Computed values

Calculations on Tm2FeC4 in Ibam with r2SCAN (remark: 4f moments left out) yield a d(log moment)/d(log volume) of 3.09 and a bulk modulus −V(∂P/∂V) of 161 GPa. Calculations on WVCrO6 in P-31c, no. 163 with r2SCAN+U yield a mass density of 6.74 g/cc.